First-principles data

| crystal | space group | case | functional | remark | result |
|---|---|---|---|---|---|
| hexagonal Na3P(10-10) slab | - | 12.8 Å film | r2SCAN | - | mean nearest-neighbor separation 2.747 angstrom; height difference between the highest and lowest nuclei in the film 11.77 angstrom; shortest interatomic distance 2.603 angstrom |
| Au2 Tm1(001) slab | No. 139 | 4.5 Å film | PBEsol | - | mean nearest-neighbor separation 3.016 angstrom; height difference between the highest and lowest nuclei in the film 3.087 angstrom; shortest interatomic distance 3.016 angstrom |
| Ta4NbW | P4/mmm | (101) surface, 9.3 Å film | r2SCAN | - | mean nearest-neighbor separation 2.730 angstrom; height difference between the highest and lowest nuclei in the film 7.949 angstrom; shortest interatomic distance 2.623 angstrom |
| Fe2 Ir1(100) slab | No. 12 | 4.2 Å film | r2SCAN | - | mean nearest-neighbor separation 2.492 angstrom; height difference between the highest and lowest nuclei in the film 2.843 angstrom; shortest interatomic distance 2.467 angstrom |
| Ca1 Ge1 Mg1(100) slab | No. 129 | 13.1 Å film | HSE06 | - | mean nearest-neighbor separation 2.819 angstrom; height difference between the highest and lowest nuclei in the film 11.18 angstrom; shortest interatomic distance 2.607 angstrom |
| Ge1 Ni4 Zn3(100) slab | No. 139 | 7.7 Å film | r2SCAN | - | mean nearest-neighbor separation 2.415 angstrom; height difference between the highest and lowest nuclei in the film 6.265 angstrom; shortest interatomic distance 2.331 angstrom |
| Au2Ag8Zn | C2/m | (001) surface, 12.3 Å film | r2SCAN | - | mean nearest-neighbor separation 2.796 angstrom; height difference between the highest and lowest nuclei in the film 11.45 angstrom; shortest interatomic distance 2.694 angstrom |
| Nb2 Sn1(001) slab | No. 139 | 4.5 Å film | r2SCAN | - | mean nearest-neighbor separation 2.563 angstrom; height difference between the highest and lowest nuclei in the film 2.448 angstrom; shortest interatomic distance 2.448 angstrom |
| O3 V1 Zn1(100) slab | No. 62 | 5.1 Å film | r2SCAN | - | mean nearest-neighbor separation 1.803 angstrom; height difference between the highest and lowest nuclei in the film 4.574 angstrom; shortest interatomic distance 1.695 angstrom |
| Bi1 In1 S3(001) slab | No. 62 | 13.0 Å film | HSE06 | - | mean nearest-neighbor separation 2.557 angstrom; height difference between the highest and lowest nuclei in the film 12.11 angstrom; shortest interatomic distance 2.518 angstrom |
| Cr1 Ga1 Se3 | No. 36 | freestanding sheet, 1 layer | r²SCAN+rVV10 | - | mean nearest-neighbor separation 2.415 angstrom; thickness between the outermost atoms 7.094 angstrom; lattice parameter along the a axis 3.762 angstrom; unit cell dimension b 6.157 angstrom |
| Cs2HgBr | Cmcm | (001) surface, 7.7 Å film | r2SCAN | - | mean nearest-neighbor separation 3.432 angstrom; height difference between the highest and lowest nuclei in the film 5.559 angstrom; shortest interatomic distance 3.063 angstrom |
| S2 Sn1 Te2 W1 | No. 8 | freestanding sheet, 2 layers | r²SCAN+rVV10 | - | mean nearest-neighbor separation 2.548 angstrom; thickness between the outermost atoms 9.909 angstrom; average interlayer distance d 6.443 angstrom |
| Fe2 La2 O3 S2(100) slab | No. 139 | 7.9 Å film | PBEsol | - | mean nearest-neighbor separation 2.171 angstrom; height difference between the highest and lowest nuclei in the film 5.995 angstrom; shortest interatomic distance 1.831 angstrom |
| Cd1 Hg2 S1 Te2(010) slab | No. 36 | 7.7 Å film | HSE06 | - | mean nearest-neighbor separation 2.600 angstrom; height difference between the highest and lowest nuclei in the film 5.810 angstrom; shortest interatomic distance 2.435 angstrom |
| wolframite-type NiMoO4(001) slab | - | 7.3 Å film | PBEsol | not the ground state | mean nearest-neighbor separation 1.834 angstrom; height difference between the highest and lowest nuclei in the film 6.507 angstrom; shortest interatomic distance 1.753 angstrom |
| tetrataenite (FeNi) | - | (110)-oriented surface, 10.5 Å film | PBEsol | - | mean nearest-neighbor separation 2.454 angstrom; height difference between the highest and lowest nuclei in the film 8.765 angstrom; shortest interatomic distance 2.428 angstrom |
| ordered Mg0.2Cd0.8Se0.4Te0.6(010) slab | No. 8 | 6.7 Å film | HSE06 | - | mean nearest-neighbor separation 2.650 angstrom; height difference between the highest and lowest nuclei in the film 4.995 angstrom; shortest interatomic distance 2.506 angstrom |
| Mn2 Pd3(001) slab | No. 139 | 15.5 Å film | r2SCAN | not the ground state | mean nearest-neighbor separation 2.641 angstrom; height difference between the highest and lowest nuclei in the film 14.22 angstrom; shortest interatomic distance 2.611 angstrom |
| La2 O1 S2(010) slab | No. 36 | 7.6 Å film | HSE06 | - | mean nearest-neighbor separation 2.535 angstrom; height difference between the highest and lowest nuclei in the film 6.098 angstrom; shortest interatomic distance 2.220 angstrom |
| Br6 Li2 Rb1 Sb1(10-10) slab | No. 148 | 7.9 Å film | PBEsol | - | mean nearest-neighbor separation 2.589 angstrom; height difference between the highest and lowest nuclei in the film 8.727 angstrom; shortest interatomic distance 2.369 angstrom |
| As4 Ba1 Co6(101) slab | No. 139 | 7.4 Å film | PBEsol | - | mean nearest-neighbor separation 2.354 angstrom; height difference between the highest and lowest nuclei in the film 6.945 angstrom; shortest interatomic distance 2.233 angstrom |
| Ni7 Pd3(100) slab | No. 12 | 12.7 Å film | r2SCAN | - | mean nearest-neighbor separation 2.504 angstrom; height difference between the highest and lowest nuclei in the film 11.51 angstrom; shortest interatomic distance 2.436 angstrom |
| Cu2 In2 Sb1(100) slab | No. 12 | 17.2 Å film | PBEsol | - | mean nearest-neighbor separation 2.592 angstrom; height difference between the highest and lowest nuclei in the film 15.61 angstrom; shortest interatomic distance 2.388 angstrom |